Computed values

formula & case & theory & remark & result \\
\hline
amorphous phase of InGaZnO4 (3 K/ps quench) & O atom (neighbours Ga at 1.94 Å (which has 5 O), Zn at 2.01 Å (4 O), In at 2.06 Å (4 O); 2.79 Å from the defect) at an O vacancy (charge 0; the missing O was bonded to 1 Ga and 2 Zn; nearest metals Ga at 1.4 Å, Zn at 1.8 Å, Zn at 1.9 Å, Ga at 2.9 Å and Ga at 3.0 Å), smeared by 1 eV, energy axis anchored to the peak position measured for ZnO & LAK with a full core hole on r²SCAN geometries & not checked against measurements; a learned potential made the glass & O K-edge XANES peak height (absolute cross section, peak 1 of 3) 0.79 Mb; σ_peak (O K-edge, 2nd of 3 peaks) 0.87 Mb; O K-edge XANES peak cross-section (peak 3 of 3) 0.45 Mb \\
BH2N(CH3)2* → N(CH3)2* + BH2* on Mo(111) & - & harmonic transition-state theory on r²SCAN+rVV10//rev-vdW-DF2 & the same calculation in rev-vdW-DF2 missed its lab check on barriers & lg(k_fwd/s⁻¹) at 200 °C 7.6; lg(k_fwd/s⁻¹) at 300 °C 8.7; lg(k_fwd/s⁻¹) at 400 °C 9.4; log10 kb (s⁻¹ per site, unit coverages) at 300 °C 3.5; reactive sticking coefficient at 300 °C (log10) 0.0 \\
a shorted capacitor of tetragonal (P4mm) PbTiO3 (001) between Cr(001) electrodes & 17 cation planes thick, ending in TiO2, bcc Cr strained to fit the film, abrupt single-domain model & r²SCAN+rVV10 & not checked against measurements & out-of-plane strain at the film center relative to bulk with the same in-plane lattice parameters -1.4 %; average out-of-plane polar displacement of cations relative to anions in the bulk 0.41 Å \\
clean Si(001)-(2×1) under −1.5% biaxial strain & neutral Ga atom on Si's site, 2.29 nm² slab cell & r²SCAN+rVV10 & includes a rearrangement of the surface & mean length of the Ga atom's bonds to the host (in the fourth atomic layer (between the dimer rows)) 2.38 Å; mean length of the Ga atom's bonds to the host (in the fourth atomic layer (under a dimer row)) 2.45 Å \\